DFT results

substitutional Mn on Si sites at the (113) twin boundary of C54-TiSi<sub>2</sub>, one solute atom per 0.72 nm², with a the shortest axis and c the longest | RPBE (remark: not checked against measurements; the fracture surfaces are metastable; may depend strongly on the coverage) | Rice-Wang change in the work of separation per solute atom (negative if embrittling) (solute at its most stable site on either fracture surface) 0.59 eV
Co_Cu substitutional defect at the coincidence interface of θ-CuAl<sub>2</sub>(001) terminated by Al and two graphene layers, one solute atom per 1.08 nm², matched at 3:20 surface cells, rotated by 15°, graphene strained by 3.5% and -0.4% | r2SCAN+rVV10 (remark: the same calculation in r2SCAN missed its lab check; an idealized interface, with no sites tried inside the graphene) | Rice-Wang change in the work of separation per solute atom (negative if embrittling) (solute on the CuAl2 fracture surface) -0.04 eV | change in the work of separation per area (solute on the CuAl2 fracture surface) -0.01 J/m²